According to r2SCAN, columbite-type tin dioxide (+1.8% shear strain between [010] and [100]) has a lowest ω_opt(Γ) (< 0 if imaginary) of 144.1 cm^-1, an average ε∞ of 4.211 and a n∞ (orientational average) of 2.052. Experimentally, unstrained SnO2 (P42/mnm) has an electronic permittivity of 4.1 (approximate value). Experimentally, unstrained SnO2 (rutile, P42/mnm) has a refractive index of 2 (approximate).

At the r2SCAN level, monoclinic SbTe5 [#10] (+3% biaxial strain in the (001) plane, other dimensions held) shows a lowest ω_opt(Γ) (< 0 if imaginary) of -56.64 cm^-1.